DFT results

compound & symmetry & system & observed & functional & remark & result \\
\hline
TaNbC$_{2}$ (tantalum niobium carbide) & P$\bar{6}$m2 & neutral antisite Ta on the Nb sublattice, 32-site supercell & - & PBE & - & DOS within ~0.4 eV of E$_{F}$ 0.227 states/eV per atom \\
Ga$_{5}$AsSb$_{4}$ & Cm & (010) surface plane, t$_{film}$ = 6.4 Å & - & PET-OMat-S (machine-learned potential) & - & surface energy γ 0.47 J/m2 \\
MgHf$_{2}$O$_{5}$ (magnesium hafnium oxide) & Cmcm & (001) surface plane, t$_{film}$ = 15.7 Å & - & PBE0@PBE & - & E$_{vac}$ − E$_{CBM}$ 1.17 eV \\
CdHgTe$_{2}$ (cadmium mercury telluride) & Pmc2$_{1}$ & (110) surface plane, t$_{film}$ = 4.0 Å & - & PBEsol & - & E$_{vac}$ − E$_{CBM}$ 3.88 eV \\
GaAlNP & P3m1 & (11-20) surface, 5.2 Å film & - & LDA & doubtful: it includes the strain energy of another functional's geometry & surface energy γ 0.93 J/m2 \\
CoNi3Si8 & Pm-3m & neutral Ni vacancy, 24-atom cell, from the pure elements & - & SevenNet-l3i5 (machine-learned potential) & - & E$_{f}$ 1.47 eV \\
marcasite-type NiSb$_{2}$ & - & - & formation enthalpy = -74.1 kJ/mol (ε) & MACE-MPA-0 (machine-learned potential) & - & E$_{f}$ -0.21 eV per atom \\
AgAl$_{3}$ intermetallic & Cmmm & Ga-on-Al substitution (next to 4 Ag and 8 Al), 1 in every 24 substituted & - & PBEsol & - & ΔE$_{sub}$ 0.06 eV \\